Simulation summary

When a neutral N interstitial in CaAu6Zn6 (space group P6/mmm) (39-atom cell, from the pure elements) is calculated with HSE06 (remark: doubtful: it includes the strain energy of another functional's geometry), the formation enthalpy is 2.9 eV.

We ran r2SCAN on Lu_Cr in AlB2-type CrB2 (space group P6/mmm, No. 191) (1 in 8) and found that its DOS near EF (about ±0.4 eV) is 0.353 states/eV per atom, its spin polarisation near the Fermi level is 57.34 %, its total magnetization of the cell is 13.57 μ_B and its maximum local spin moment is 2.128 μ_B.